Formula & Symmetry & System & Method & Remark & Mean density of states in a window of roughly ±0.4 eV centred on E$_{F}$ [states/eV per atom] \\
\hline
NbTi3O8 & Cmmm & neutral H interstitial, 24-atom cell & PBEsol & - & 0.406 \\
Be8Cu2MgCd & P-4m2 & Au substituting for Cu, 1 in 8 & r2SCAN & - & 0.168 \\
bct In & - & - & r2SCAN & - & 0.413 \\
TaWMoP3 & P3m1 & - & PBE & - & 0.407 \\
ordered Ta$_{3}$Sn$_{0.5}$Ge$_{0.5}$ & Pm$\bar{3}$ & substitutional Si on the Ge site (SiGe), on 1 of 4 sublattice sites & PBEsol & doubtful & 0.883 \\
ordered PtGe$_{0.25}$Si$_{0.75}$ & Pm & - & PBEsol & - & 0.263 \\
Na$_{2}$CuTiS$_{4}$ (sodium copper titanium sulfide) & P$\bar{6}$m2 & - & PW91 & - & 0.538 \\
rocksalt ZrN & - & neutral N monovacancy (VN), 32-site supercell & AM05 & - & 0.353 \\